Mg2Ga2Te2S3 (P-3m1, No. 164), wavelength: 1310 by HSE06 => refractive index at 1310 nm on HSE06's bands 2.54, birefringence at 1310 nm on HSE06's bands 0.059